1. cubic molybdenum (Im-3m), interstitial-substitutional N-S pair (S on the Mo site), 108-site supercell, 3.66 Å apart, sharing no host neighbours, N beside 4 Mo: r2SCAN displacement of S from the ideal lattice site 0.31 Å
2. hexagonal elemental ruthenium (P6_3/mmc), interstitial-substitutional H-S pair (S on the Ru site), 96-site supercell, 2.17 Å apart, sharing no host neighbours, H beside 3 Ru: r2SCAN displacement of S from the ideal lattice site 0.65 Å